First-principles data

* Lu-doped wurtzite Ga0.75Sc0.25N with Lu on 4.17% of cation sites, stress-free, one quasi-random Ga34Sc12Lu2N48 cell, uniform polarization reversal through the layered hexagonal structure: HSE06 on r2SCAN+rVV10 geometries (remark: not checked against measurements) energy barrier for polarization reversal 249.0 meV per formula unit